Computed values

[optB88-vdW//r2SCAN+rVV10] amorphous HfO2 with 6.7 OH per nm², reaction O-H* + acetone → O-(acetone·H)*, 1.19 nm² cell (remark: r2SCAN+rVV10 missed its lab check on barriers; a lower path may exist; one patch of a glass that a learned potential made): E_a from the adsorbed state = 0.99 eV, transition-state energy relative to the separated reactants = -0.09 eV
[rev-vdW-DF2//r2SCAN+rVV10] clean Ru(0001), reaction AlEt3 → AlEt2* + Et* (AlEt3 = triethylaluminium) at a full inhibitor layer of butanethiol (bound by BuSH → C4H9S* + ½ H2; 5.7 per nm²), surface cell area 1.57 nm² (remark: not checked against measurements; from a constrained structure, not a true saddle; the inhibitors move aside, over an unknown barrier): transition-state energy relative to the separated reactants = 3.38 eV, E_a from the adsorbed state = 3.86 eV
[RPBE//r2SCAN+rVV10] clean Mo(110), reaction C3H9Si* → CH3* + C2H6Si* at a full inhibitor layer of chlorotrimethylsilane (bound by SiMe3Cl → SiC3H9* + Cl*; 2.0 per nm²), surface cell area 1.54 nm² (remark: r2SCAN+rVV10 missed its lab check on layers' densities and losses): activation energy E_a = 0.42 eV
[transition-state theory on rev-vdW-DF2//r2SCAN+rVV10] dehydrated a-SiO2 (1.4 free OH nm⁻², strained and exposed Si), reaction HfCl4 → HfCl3* + Cl* (opening one of the surface's Si-O bonds), 1.45 nm² supercell, gas pressure 10 Pa (remark: this method missed its lab check on sticking probabilities; a higher saddle may lie on the way; one patch of a glass that a learned potential made; the slab has a lower form): Arrhenius activation energy of the surface reaction starting from the adsorbed state at 250 °C = 0.39 eV, log10[k(250 °C)/s⁻¹] for the adsorbed precursor state reacting = 9.1, common logarithm of the rate coefficient for the reverse process (per second) at 250 °C = -7.0, decadic logarithm of the reaction probability per incident molecule at 250 °C = -0.1
[transition-state theory on r2SCAN+rVV10] clean Cu(111), reaction TiI4 → TiI3* + I* at a full inhibitor layer of butanethiol (bound by BuSH → C4H9S* + ½ H2; 6.1 per nm²), less one molecule per cell,, 1.48 nm² supercell, gas pressure 10 Pa (remark: not checked against measurements; an inhibitor lifts off the surface, over an unknown barrier; from a constrained structure, not a true saddle; includes a rearrangement of the surface; other bonds change too; the inhibitors move aside, over an unknown barrier; the product can fall back, so it assumes a further step that takes 1 s; the top may be a constrained point on the way into the layer; with estimated vibrations): log10(r_net / s⁻¹) per site at 250 °C, competing reactions neglected = -9.1, log10(r_net / s⁻¹) per site at 400 °C, competing reactions neglected = -10.0, log10(r_net / s⁻¹) per site at 550 °C, competing reactions neglected = -10.5
[transition-state theory on ωB97M-V//r2SCAN+rVV10] amorphous Al2O3 with 7.2 OH per nm², reaction butanal → butanal* (bound by its C and its O, with one of the surface's OH pulled off it and onto the C in the product's settled form), 1.11 nm² cell, gas at 10 Pa (remark: r2SCAN+rVV10 missed its lab check on sticking probabilities; one patch of a glass that a learned potential made; the slab has a lower form): common logarithm of the rate coefficient for the reverse process (per second) at 250 °C = 0.3
[optB88-vdW//r2SCAN+rVV10] clean W(110), reaction TaCl5 → TaCl4* + Cl* at a full inhibitor layer of aniline (bound by aniline → C6H6N* + ½ H2; 2.7 per nm²), less one molecule per cell,, surface cell area 1.48 nm² (remark: not checked against measurements): transition-state energy relative to the separated reactants = -2.69 eV, E_a from the adsorbed state = 0.60 eV, final-state energy with products adsorbed, relative to reactants at infinite separation = -2.66 eV
[transition-state theory on r2SCAN+rVV10] amorphous Si3N4 film surface with NH2 and NH site densities of 4.3 and 4.3 nm⁻², respectively, reaction N-H* + Ni(dmap)2 → N-Ni(dmap)* + Hdmap (Ni(dmap)2 = bis(1-dimethylamino-2-propoxo)nickel), 2.33 nm² supercell, gas pressure 10 Pa (remark: this method missed its lab check on sticking probabilities; a lower, reacted state exists; a structure isn't fully relaxed; an upper limit; its edge-sharing tetrahedra may be unusually reactive; its electronic state is in doubt; one patch of a glass that a learned potential made; the slab has a lower form): log10(r_net / s⁻¹) per site at 150 °C, competing reactions neglected = -2.2, log10(r_net / s⁻¹) per site at 250 °C, competing reactions neglected = -1.6, log10(r_net / s⁻¹) per site at 350 °C, competing reactions neglected = -1.5, log10(r_net / s⁻¹) per site at 450 °C, competing reactions neglected = -1.4
[r2SCAN+rVV10] native cobalt oxide, modelled as wurtzite CoO(0001) with 5.7 bridging OH/nm², H2 adsorbed on a full inhibitor layer of 3-hexyne (bound by hexyne + H* → C6H11*; 2.8 per nm²), surface cell area 1.40 nm²: nearest molecule-to-surface H-H distance = 2.51 Å, q_Bader of the adsorbed molecule = 0.00 e
[r2SCAN+rVV10] amorphous MoO3 with 4.1 OH per nm² (a model of molybdenum's native oxide), HfCl4 adsorbed on a full inhibitor layer of pyridine (bound by pyridine → C5H4N* + H*; 2.0 per nm²), less one molecule per cell,, 1.46 nm² cell (remark: not checked against measurements; a better pose may have been missed; one patch of a glass that a learned potential made): adsorption energy for molecular (undissociated) adsorption, negative if favorable = -1.78 eV
[optB88-vdW//r2SCAN+rVV10] clean (100)-oriented TiN surface, reaction [C4H9S]* + SiH3(NSi2H6) → NSi2H6* + [C4H9S]SiH3 at a full inhibitor layer of butanethiol (bound by BuSH → C4H9S* + ½ H2; 5.6 per nm²), less one molecule per cell,, surface cell area 1.78 nm² (remark: not checked against measurements; other bonds change too; the reference layer relaxed to a lower form): overall reaction energy, separated reactants to separated products = 1.18 eV
[r2SCAN+rVV10] (110)-oriented silicon terminated with one hydrogen per topmost surface atom, reaction Ge2H6 → GeH2(GeH3)* + H* (opening one of the surface's Si-Si bonds), surface cell area 1.25 nm² (remark: other bonds change too): length of the Ge-Si bond created by the reaction, measured in the product = 2.39 Å, length of the H-Si bond created by the reaction, measured in the product = 1.49 Å
[r2SCAN+rVV10] hydroxylated m-ZrO2(-111) with 4.5 × 10¹⁴ bridging OH/cm², tris(acetylacetonato)ruthenium adsorbed, surface cell area 1.33 nm² (remark: a lower, reacted state exists): change in the surface-normal dipole moment per cell on adsorption, positive if its positive end is on the vacuum side = 0.34 e Å, ZPE correction to the adsorption energy = 0.04 eV, harmonic entropy change of adsorption, ΔS_ads(250 °C, 1 bar) = -245 J/(mol K)
[rev-vdW-DF2//r2SCAN+rVV10] hydrogen-passivated Si0.5Ge0.5(100)-(2×1) surface with a single H on every dimer atom, reaction Ge-H* + MoO2Cl2 → Ge-MoO2Cl* + HCl, surface cell area 1.22 nm² (remark: r2SCAN+rVV10 missed its lab check on barriers; one random arrangement of the alloy): E_a from the adsorbed state = 1.06 eV, transition-state energy relative to the separated reactants = 0.68 eV